- V_O with added F near the a-HfO2/a-SiO2 interface, 1.2 Å into the amorphous HfO2 from interface 1: HSE06 (remark: one site in one model; a nearby site is lower; a lower state of another sort isn't counted; a lower structure may be missing; includes a wider rearrangement of the stack; not checked against measurements) E_b (positive if bound) vs. interstitial F 4.7 Å into amorphous HfO2, E_F at the valence band maximum of amorphous HfO2 -0.83 eV, fluorine binding energy with respect to interstitial F 4.7 Å into amorphous HfO2 (positive = bound), Fermi level in the middle of the amorphous HfO2 band gap 1.99 eV
- a-InGaZnO4 at a low density of 4.75 g/cm³, In atom (bonded to 4 O; 3.31 Å from the defect) at interstitial H (charge -1; as H on metal; nearest metals In at 1.8 Å, Ga at 2.7 Å, Zn at 2.8 Å, Ga at 3.1 Å and In at 3.3 Å): r2SCAN (remark: such values missed their lab check, which had only other elements; a learned potential made the glass; usually not the lowest form at this charge) C_Q (e²qQ/h) of ¹¹⁵In 223 MHz, quadrupolar asymmetry parameter η_Q 0.85